At the r²SCAN level, Cs$_{2}$Te$_{5}$ [#63] shows a V/N of 44 A^3/atom. At the r²SCAN level, Zr$_{6}$MnBi$_{2}$ [#189] shows a V/N of 23 A^3/atom. At the PBE level, Zr$_{6}$GeSb$_{2}$ [#189] shows a V/N of 22 A^3/atom. According to PBE, RaCdSbP [#129] has a V/N of 30 A^3/atom.